Simulation summary

With r2SCAN+rVV10, we obtain for AgO2 (P-3m1, trigonal) a crystallographic density D_x of 6.83 g/cc, an E_hull (compound itself excluded from the hull) of 459 meV per atom, a cohesive energy of 2.64 eV atom⁻¹ and an electronic density of states at the Fermi level N(E_F) of 0.41 per eV per atom.
With r2SCAN, we obtain for Mo4TcGeB2 (I4/mcm) a crystallographic density D_x of 9.43 g/cc, an E_hull (compound itself excluded from the hull) of 52 meV per atom, a cohesive energy of 5.90 eV atom⁻¹ and an electronic density of states at the Fermi level N(E_F) of 0.70 per eV per atom.